First-principles data

r²SCAN gives W4GeSi7 [P4mm] a unit-cell parameter a of 4.563 Å and a lattice parameter c of 7.850 Å.
r²SCAN predicts that Cu_Ni (5-fold site) in YNi3Si3 [I4/mmm] (1 of 12 replaced) has a unit-cell parameter a of 3.938 Å, a lattice parameter c of 24.65 Å, an average bond length at the dopant site (5 nearest neighbors) of 2.371 Å and a relative change in volume per atom of 0.616 %.
r²SCAN gives Cl_C in AlNbCN [P3m1] (1 of 9 replaced) a unit-cell parameter a of 3.214 Å, a lattice parameter c of 5.668 Å, an average bond length at the dopant site (4 nearest neighbors) of 2.394 Å and a relative change in volume per atom of 1.000 %.
HSE06 gives AgGaClBr3 [P1] a unit-cell parameter a of 6.227 Å, a b lattice parameter of 6.344 Å, a lattice parameter c of 6.929 Å, a density of 3.555 g/cm³, a mean nearest-neighbor separation of 2.351 Å and an average distance between Ga and its 4 nearest neighbours of 2.307 Å.
rVV10 predicts that Te_Se (site 3 of 4) in Nb2WReSe8 [Pmm2] (1 of 16 replaced) has a unit-cell parameter a of 3.464 Å, a b lattice parameter of 12.96 Å, a lattice parameter c of 5.936 Å, an average bond length at the dopant site (3 nearest neighbors) of 2.774 Å and a relative change in volume per atom of 1.560 %.
r2SCAN+D3(BJ) gives Zr_Sc in ScSCl [Pmmn] (1 of 8 replaced) a unit-cell parameter a of 3.668 Å, a b lattice parameter of 5.110 Å, a lattice parameter c of 7.274 Å, an average bond length at the dopant site (6 nearest neighbors) of 2.544 Å and a relative change in volume per atom of -0.716 %.
r²SCAN gives MnNi5 [Cmmm] a unit-cell parameter a of 3.527 Å, a b lattice parameter of 10.56 Å, a lattice parameter c of 3.530 Å, a density of 8.799 g/cm³, a mean nearest-neighbor separation of 2.464 Å and a shortest nearest-neighbor distance of 2.441 Å.
r²SCAN predicts that FeIrGa [P-62m] has a unit-cell parameter a of 7.158 Å and a lattice parameter c of 2.840 Å.
r²SCAN gives vanadium incorporated on the Cu sublattice in 2H-ScCuO2 (12.5% V substitution) a unit-cell parameter a of 3.222 Å, a lattice parameter c of 11.39 Å, an average bond length at the dopant site (2 nearest neighbors) of 1.832 Å and a relative change in volume per atom of 0.731 %.
r²SCAN predicts that Ni_Rh in LaRhC2 [P41] (1 of 8 replaced) has a unit-cell parameter a of 3.968 Å, a lattice parameter c of 15.23 Å, an average bond length at the dopant site (4 nearest neighbors) of 1.989 Å and a relative change in volume per atom of -1.209 %.
r²SCAN gives HfFe6Zn6 [C2/m] a unit-cell parameter a of 9.783 Å, a b lattice parameter of 8.563 Å and a lattice parameter c of 4.840 Å.
PBEsol gives Hf_Ti in TiTa2NiSi4 [Pmm2] (1 of 4 replaced) a unit-cell parameter a of 3.455 Å, a b lattice parameter of 7.320 Å, a lattice parameter c of 4.562 Å, an average bond length at the dopant site (10 nearest neighbors) of 2.793 Å and a relative change in volume per atom of 1.140 %.